Simulation summary

1. single W atom on freestanding monolayer h-BN with a single B vacancy whose 3 rim atoms are exchanged for O: rev-vdW-DF2 on r²SCAN+rVV10 geometries (remark: the same calculation in r2SCAN+rVV10 missed its lab check; the top is a crossing of two electronic states) transition-state energy relative to the isolated atom, for passage through the sheet 1.41 eV, ETS for penetration vs. adatom on the pristine sheet 1.76 eV